First-principles data

At the r²SCAN on HSE06 geometries level, a defect pair of an As substitutional on Si and a vanadium substitutional on Si in 4H-silicon carbide (4H polytype, charge +1, spin 1/2, on the hexagonal site of Si and the quasi-cubic site of Si, about Cs symmetry, nucleus: C with 2 Si at 1.90 Å, 1 As at 1.91 Å and 1 V at 2.02 Å, 2.02 Å from the atom with the most spin) (remark: in a test radical the isotropic part was over 25% off the all-electron value) shows an A_iso(¹³C) of -16.5 MHz and a dipolar part of the ¹³C hyperfine interaction, (A∥ − A_iso)/2 of 1.03 MHz.